Computed values

clean Si(001)-(2×1) with a subsurface Ga atom under the reaction site, reaction BH3(g) → BH2* + H* (dissociative adsorption) at the two atoms of one dimer (bare Si and bare Si), surface supercell of 2.36 nm² by r2SCAN+rVV10 (remark: this method missed its lab check on barriers) → activation energy from the adsorbed state 0.11 eV, transition state energy with respect to the isolated reactants -2.09 eV, reverse activation energy 0.02 eV
amorphous mixed oxide of indium, gallium and zinc in the atomic proportions 4:2:3, Ga atom (bonded to 4 O; 3.74 Å from the defect) at interstitial H (charge -1; as a hydroxyl; nearest metals Zn at 2.6 Å, In at 2.6 Å, In at 2.7 Å, Ga at 2.8 Å and Ga at 3.1 Å) by LAK on r2SCAN geometries (remark: such values missed their lab check; a learned potential made the glass; it may ionize in a larger cell; metals trap two of the electrons, and in HSE06 such forms are almost never as stable as charge +1) → gallium-71 quadrupolar coupling C_Q 19.4 MHz
HfCl$_4$ adsorbed on α-cristobalite SiO$_2$(101) with 4.9 OCH$_3$ per nm², undissociated, 0.61 molecules/nm² by RPBE-D3//r2SCAN+rVV10 (remark: not checked against measurements; distant slab atoms move, so it may depend on the cell's size) → adsorbate binding energy E$_b$ (more negative = stronger binding) -0.54 eV
SrZn2 (Imma), r2SCAN structure, axes a < c < b by HSE06 → mean Fermi velocity v$_F$ 6.40 ×10⁵ m/s